According to ωB97M-V//ωB97X-D3(BJ), the gas-phase dissociation Ti(iPr)Cl3 → Ti(iPr)Cl2 + Cl (remark: not checked against measurements) has a bond dissociation energy at 0 K of 4.13 eV.